Calculated properties

Gallium at the germanium position (GaGe) (9-fold site) in Y5Ge6 (Cmmm) (doped with 16.7% gallium) was studied in r2SCAN, where its lattice parameter a equals 3.989 angstrom, its b equals 29.14 angstrom, its c-axis lattice parameter equals 4.263 angstrom, its ⟨d⟩ from the doped site to its 9 NNs equals 2.960 angstrom and its ΔV_atom/V_atom equals 0.770 %.